Computed values

crystal  system  method  remark  maximum Ti–N bond distance in the adsorbate [angstrom]  maximum C–N bond distance in the adsorbate [angstrom]  maximum Ti–Cl bond distance in the adsorbate [angstrom]
Ti(N(CH3)2)2Cl2 adsorbed on Al-terminated γ-TiAl(110) precovered with 7.3 CH3 per nm²  cell cross-section 1.37 nm^2  rev-vdW-DF2  the surface itself rearranges; the layer rearranges into a lower form than its reference; an adsorbed state may be short-lived  1.88  1.46  2.25
Ti(N(CH3)2)2Cl2 adsorbed on Si-terminated C54-TiSi2(111) precovered with 7.3 CH3 per nm²  cell cross-section 1.36 nm^2  rev-vdW-DF2  the surface itself rearranges; the layer rearranges into a lower form than its reference; an adsorbed state may be short-lived; the layer has a lower arrangement that the search missed; may include a further rebuilding of the surface  1.88  1.46  2.26